{"compound": "monoclinic ZrO2", "system": "Ga_Zr–Nb_Zr, charge -1, spin 1/2, about C1 symmetry, nucleus: O with 1 Nb at 2.13 Å and 3 Zr at 2.16 to 2.28 Å, 2.13 Å from the atom with the most spin", "method": "DD-PBE0 on HSE06 geometries", "isotropic ¹⁷O hyperfine coupling a [MHz]": 0.83, "axial ¹⁷O hyperfine coupling b (A∥ = a + 2b) [MHz]": -2.66, "quadrupole coupling eQVzz/h of ¹⁷O [MHz]": 1.12, "net spin on the atom (in its Voronoi cell) [electrons]": 0.024}
{"compound": "m-HfO2", "system": "C_O–Lu_Hf, charge 0, spin 1/2, on the O site with 3 Hf at a mean 2.08 Å, about C1 symmetry, nucleus: O with 3 Hf at 2.05 to 2.09 Å, 2.76 Å from the atom with the most spin", "method": "r2SCAN on HSE06 geometries", "remark": "in a test radical the isotropic part was over 25% off the all-electron value", "isotropic ¹⁷O hyperfine coupling a [MHz]": -13.9, "axial ¹⁷O hyperfine coupling b (A∥ = a + 2b) [MHz]": -4.85}
{"compound": "alpha-Al2O3", "space_group": "R-3c, no. 167", "system": "Hg_Al center, charge 0, spin 1/2, about C1 symmetry, nucleus: O with 3 Al at 1.83 to 1.98 Å and 1 Hg at 2.05 Å, 4.13 Å from the atom with the most spin", "method": "DD-PBE0 on HSE06 geometries", "isotropic ¹⁷O hyperfine coupling a [MHz]": -42.2, "axial ¹⁷O hyperfine coupling b (A∥ = a + 2b) [MHz]": -37.7, "quadrupole coupling eQVzz/h of ¹⁷O [MHz]": -5.44, "net spin on the atom (in its Voronoi cell) [electrons]": 0.209}